AlAgTeSe in #9, (110) surface by r2SCAN => specific surface energy 0.4 J/m2
Cs$_2$PBr$_5$ in #107, (100) surface by r2SCAN => specific surface energy 0.1 J/m2
Ni$_3$Ca$_4$C$_5$ in #12, (111) surface, no spin by r2SCAN => specific surface energy 1.1 J/m2
ThCo2H6 in P6/mmm, (0001) surface by r2SCAN => specific surface energy 1.7 J/m2
Zr5Al3N in P63/mcm, (21-31) surface by LDA => specific surface energy 2.1 J/m2
BiTlP$_2$S$_6$ in #4, (10-2) surface by r2SCAN+rVV10 => specific surface energy 0.3 J/m2
Cu$_4$RbS$_3$ in #123, (102) surface by r2SCAN => specific surface energy 0.3 J/m2
AgEuF$_4$ in #141, (213) surface by r2SCAN => specific surface energy 0.5 J/m2
elpasolite ScNaRb$_2$F$_6$, (111) surface by r2SCAN => specific surface energy 0.5 J/m2
Rb2WS4 in Pnma, (010) surface by r2SCAN+rVV10 => specific surface energy 0.3 J/m2
chalcopyrite ZnSiAs$_2$, (102) surface by r2SCAN => specific surface energy 0.8 J/m2
HfZr2Rh3 in P-3m1, (10-13) surface by PBEsol => specific surface energy 1.8 J/m2
HgCuTe$_2$ in #122, (100) surface by r2SCAN+rVV10 => specific surface energy 0.5 J/m2
Pt5AgSi in P4/mmm, (111) surface by r2SCAN => specific surface energy 1.6 J/m2
ScRbO$_2$ in #194, (10-10) surface by r2SCAN => specific surface energy 0.7 J/m2
Ti$_6$LaO$_{12}$ in #12, (20-1) surface by r2SCAN => specific surface energy 0.9 J/m2
Ti4GeSi7 in I212121, (112) surface by r2SCAN => specific surface energy 1.8 J/m2
delta-AuSn in P63/mmc, (20-21) surface by r2SCAN => specific surface energy 0.7 J/m2
Co$_5$Ti$_4$Mg in #166, (10-14) surface by PBEsol => specific surface energy 2.2 J/m2
C15 Rh$_2$La in #227, (110) surface by r2SCAN => specific surface energy 1.6 J/m2
Al$_2$Cu$_2$Se$_3$S in #5, (20-1) surface by r2SCAN+rVV10 => specific surface energy 0.7 J/m2
CuNiSr$_2$ in #194, (0001) surface, no spin by r2SCAN+rVV10 => specific surface energy 0.4 J/m2
Zn$_3$NaCsO$_4$ in #8, (100) surface by r2SCAN => specific surface energy 0.5 J/m2
zinc-blende SiC, (331) surface by r2SCAN (remark: may be polar) => specific surface energy 3.7 J/m2; vs lab value: SiC (hexagonal, P63mc): mean surface energy 3 J/m²
RaSbO$_2$Cl in #63, (130) surface by r2SCAN+rVV10 => specific surface energy 0.5 J/m2
LaCo4B in P6/mmm, (10-10) surface by r2SCAN => specific surface energy 1.7 J/m2
Rb6Au2Se in Immm, (114) surface by r2SCAN+rVV10 => specific surface energy 0.3 J/m2
CuCo$_2$Fe$_8$ in #12, (111) surface by r2SCAN => specific surface energy 2.6 J/m2
Pt$_4$Mn in #65, (151) surface by r2SCAN => specific surface energy 1.8 J/m2
Rh$_6$FeB$_3$ in #36, (110) surface by r2SCAN => specific surface energy 2.1 J/m2
Bi$_2$ZrCs$_2$ in #72, (110) surface by r2SCAN => specific surface energy 0.1 J/m2
ScAlSe3(010) surface in #40 by r2SCAN+rVV10 => specific surface energy 0.1 J/m2